Task: estimate the MACE-MPA-0 (machine-learned potential) result for the (110) AlCuIrRu surface in P4mm (6.1-Å-thick slab).
Answer: surface energy γ 2.00 J/m^2